Calculated properties

compound, symmetry, method, result
CsK3Na2As2, "P3m1, trigonal", r²SCAN+rVV10, formation enthalpy -0.5 eV atom⁻¹
Li3Y3ZrO8, C222, DFT-r2SCAN, principal EFG component V_zz at the Zr site -6.61 ×10²¹ V/m²; Zr-site field-gradient asymmetry parameter 0.01; Zr quadrupolar coupling magnitude 28.1 MHz; highest Zr NQR frequency 8.44 MHz
K4NaNp3O8, R-3m, r²SCAN+U, N(E_F) 0.13 per eV per atom
MgAuZnGa, "R3m, rhombohedral", DFT-r2SCAN, width of the energy range where the principal components of Re ε differ in sign 0.00 eV; mean imaginary dielectric constant ε₂ due to interband transitions at wavelengths of 800 to 2500 nm 24
BaSbTe3, P212121, r²SCAN+rVV10, ΔE_hull 0.0 meV per atom; cohesive energy 3.44 eV atom⁻¹; theoretical density 6.00 g cm⁻³; formation energy per atom including spin-orbit coupling -0.931 eV atom⁻¹
Hf6WZn5, "Cmmm, orthorhombic", DFT-r2SCAN, Drude plasma energy ħΩ_p 2.59 eV; r.m.s. Fermi speed 2.70 ×10⁵ m/s; product of resistivity and mean free path 20.9 ×10⁻¹⁶ Ω m²; minimum plasma frequency 2.08 eV; max. plasma freq. 3.06 eV; ρ × λ (best axis) 15.6 ×10⁻¹⁶ Ω m²
Cr3O8, "Pnnm, orthorhombic", r²SCAN+U, ⟨q_Bader⟩(Cr) 2.20 e; ⟨q_Bader⟩(O) -0.82 e
ZnNiVO4, "C222_1, orthorhombic", r²SCAN+U, V quadrupolar coupling magnitude 9.64 MHz; highest V NQR frequency 1.93 MHz